DFT results

reaction MoCp(CO)2(NO)* → Mo(CO)2(NO)* + (Cp)* on Mo(110) precovered with 11.4 O per nm², surface cell area 1.75 nm² by rev-vdW-DF2 (remark: the layer has a lower arrangement that the search missed; the layer rearranges into a higher form than its reference, and a lower one may exist) -> Mo–C distance in the transition state, breaking bond 3.46 Å, magnitude of the TS imaginary frequency with the slab atoms held fixed 64 cm^-1, net adsorbate charge at the transition state from Bader analysis -1.23 e, ZPVE correction to the forward barrier height -0.05 eV